Simulation summary

amorphous SiBCN with 8 at.% H (Si28B24N54C8H10 model), reaction B-C + NH3 → B-NH2 + H-C of one molecule with one B-C bond, at one 1.57 Å bond picked as typical, with the attacked B bonded to 2 N and 1 C, and the leaving C to 2 B and 2 Si at angles of 108°, 113° and 114° to the bond, with the molecule beside it, before it reacts | r2SCAN+rVV10 (remark: the glass is a bond-switching model) | Bader charge of the attacked B: 2.16 e | Bader charge of the leaving C: -2.67 e | Bader charge of the molecule's N: -1.45 e | Bader charge of the transferred H: 0.51 e
borosilicate glass (Si30B8O72 model, Si:B = 15:4), reaction B-O + H2O → B-OH + H-O of one molecule with one B-O bond, at one 1.37 Å bond picked as typical, with the attacked B bonded to 3 O, and the leaving O to 1 B and 1 Si at an angle of 130° to the bond, with the molecule beside it, before it reacts | r2SCAN+rVV10 (remark: the glass is a bond-switching model; other bonds change too) | Bader charge of the attacked B: 2.43 e | Bader charge of the leaving O: -1.62 e | Bader charge of the molecule's O: -1.30 e | Bader charge of the transferred H: 0.64 e
B- and P-doped silica glass with B:P:Si = 3:2:14 (simulated as Si28B6P4O75), reaction B-O + H2 → B-H + H-O of one molecule with one B-O bond, at one 1.35 Å bond picked as typical, with the attacked B bonded to 3 O, and the leaving O to 1 B and 1 Si at an angle of 149° to the bond, with the molecule beside it, before it reacts | r2SCAN+rVV10 (remark: the glass is a bond-switching model) | Bader charge of the attacked B: 2.44 e | Bader charge of the leaving O: -1.63 e | Bader charge of the molecule's attacking H: 0.00 e | Bader charge of the transferred H: 0.01 e
a-BN (sp²), reaction B-N + H2 → B-H + H-N of one molecule with one B-N bond, at one 1.48 Å bond picked for a low transition state, with the attacked B bonded to 3 N, and the leaving N to 3 B at angles of 102° and 143° to the bond, in the product | r2SCAN+rVV10 (remark: the glass is a bond-switching model; other bonds change too) | Bader charge of the attacked B: 2.13 e | Bader charge of the leaving N: -1.93 e | Bader charge of the molecule's attacking H: -0.63 e | Bader charge of the transferred H: 0.40 e